- 2H-YCuO₂, -4.5% biaxial strain in the (0001) plane: GGA-PBEsol m_e* 0.65 m₀
- orthorhombic CIF₃ in Cmc2₁, no. 36: HSE06+D3 calculated band gap 4.72 eV
- weberite-type La₃NbO₇ in Pnma, no. 62: HISS (remark: doubtful) m_e* 1.67 m₀
- monoclinic GaSb₃S₃Te₃ in Pm, no. 6, -1.5% uniaxial strain along [010]: MS-B86bl (remark: doubtful) k at 589 nm 3.061
- trigonal In₂Cu in P3̄m1, no. 164: r²SCAN V/N 21.1 A^3/atom
- cubic Cs₂SiF₆ in Fm3̄m, no. 225: LDA mean high-frequency relative permittivity 2.072, static refractive index n(0) averaged over directions 1.440, double refraction (n_e − n_o) 0.000; vs observed: refractive index 1.391 (cubic, at 589 nm)
- hexagonal TiCoGe in P6̄2m, no. 189, at 5 GPa: r²SCAN V/N 13.2 A^3/atom
- Sr2NiPt3Si4 in P-4m2: r²SCAN formation energy from the elements -0.88 eV atom⁻¹
- tetragonal KSbSe₂ in P4/mbm, no. 127: r²SCAN volumetric mass density 4.486 g/cm^3, mean distance to the closest neighbouring atom 2.925 Å, lattice constant a 7.870 Å, lattice parameter c 3.811 Å, average nearest-neighbor distance at the 4-coordinate Sb site 2.744 Å
- orthorhombic TbPtC₂ in Amm2, no. 38, +2% uniaxial strain along [100]: HSE12s DOS within ~0.2 eV of E_F 0.206 states/eV per atom, spin polarisation near the Fermi level 17.91 %, largest local magnetic moment (spin contribution) 6.051 μ_B
- Al6Si5 in R-3c: HSE12 calculated band gap 1.16 eV
- trigonal Pb₂Zn₃SnS₆ in P3m1, no. 156: r²SCAN (remark: doubtful: it relaxed to a cell whose proportions differ from the given one's by over 8%) V/N 25.0 A^3/atom